Computed values

- rhombohedral SmYFe$_6$ [R3m, No. 160]: PBE formation energy -0.03 eV per atom
- 2H-lead(II) iodide [P$\bar{3}$m1, No. 164]: PBE+D3(BJ) static dielectric constant 16.6; vs experiment: static permittivity 20.8 (at 0.5 to 1 MHz)
- ordered AlTe0.25Se0.25S0.5, 2D slab: PBEsol (remark: doubtful) electron affinity 3.98 eV
- cubic LiAg$_7$ [Fm$\bar{3}$m, No. 225]: PBE+rVV10L formation energy -0.06 eV per atom
- orthorhombic AgCu$_3$Ni$_2$Sn$_2$ [Pmm2, No. 25]: LAK density of states within about 0.2 eV of the Fermi level 0.410 states/eV per atom
- orthorhombic PbSnS$_2$ [Pmm2, No. 25]: PBEsol volume 24.9 Å³ per atom
- hexagonal silicon carbide [P6$_3$/mmc, No. 194]: LDA density 4.075 g/cm³, mean distance to the nearest neighbour 2.014 Å, lattice constant a 2.833 Å, lattice constant c 4.702 Å, shortest distance from Si to another atom 2.014 Å; vs experiment: SiC (alpha, P63mc): density 3.15 g/cm³ (single crystal, whisker, from specific gravity)
- Mg5Zn3O8 [R3m], -1.5% biaxial strain in the (0001) plane: PBEsol energy relative to the unstrained cell 4.989 meV/atom, mean in-plane stress, positive in tension -5.769 GPa